Simulation summary

We ran HSE06 on orthorhombic InGaAlBSb$_{4}$ (P222, no. 16) (remark: doubtful: it includes the strain energy of another functional's geometry) and found that its formation energy referenced to the P-42m phases of Ga$_{2}$AlBSb$_{4}$ and In$_{2}$AlBSb$_{4}$ is 8.865 meV per atom.